{"formula": "monoclinic HfO2", "sg": "#14", "case": "Re_Hf defect, net spin 3 μB at charge 0 and 2 μB at charge -1", "xc": "HSE06 hybrid DFT", "ε(0/−) − E_v [eV]": 4.66, "E_c − ε(0/−) [eV]": 1.06}